Calculated properties

We ran r2SCANh on LaO6TaTi in P312 (remark: without LO-TO splitting) and found that its maximum zone-center phonon frequency (no LO-TO splitting) is 770 cm-1.
When Ba3O12Sc2SrTa2 in P42/mcm is calculated with DFT-r2SCAN (remark: without LO-TO splitting), the maximum zone-center phonon frequency (no LO-TO splitting) is 830 cm-1.
When KNb3O12Se2 in R32 is calculated with r2SCANh (remark: without LO-TO splitting), the maximum zone-center phonon frequency (no LO-TO splitting) is 940 cm-1.
We ran DFT-HSE06 on B4Cu4Se7Te in P2 (remark: without LO-TO splitting) and found that its maximum zone-center phonon frequency (no LO-TO splitting) is 647 cm-1.
We ran r2SCANh on Mo6N12TiZn4 in P312 (remark: without LO-TO splitting) and found that its maximum zone-center phonon frequency (no LO-TO splitting) is 766 cm-1.
We ran HSEsol on Al3As3BeSe in Pmn21 (remark: without LO-TO splitting) and found that its maximum zone-center phonon frequency (no LO-TO splitting) is 532 cm-1.
When HfO7Ta2 in Pnna is calculated with DFT-r2SCAN (remark: without LO-TO splitting), the maximum zone-center phonon frequency (no LO-TO splitting) is 953 cm-1.
When Be2GeO14Si3Sr4 in Cm is calculated with DFT-r2SCAN (remark: without LO-TO splitting), the maximum zone-center phonon frequency (no LO-TO splitting) is 989 cm-1.